DFT results

HSE06 hybrid DFT gives BaO6SrTaTl (F-43m) (remark: doubtful: the cell and its end members may not have kept one structure) a ΔE_mix vs. Fm-3m Sr2TlTaO6 and Fm-3m Ba2TlTaO6 of 2.710 meV atom⁻¹.